Calculated properties

Task: estimate the rev-vdW-DF2 result for triclinic Si24PoSe47 (P1, no. 1).
Answer: volume 28 Å3/atom

Q: What does HSE06 give for rhombohedral SrSn3Se4 (R3m, no. 160)?
A: The computed min. direct gap is 0.41 eV and the computed band gap with SOC is 0.31 eV.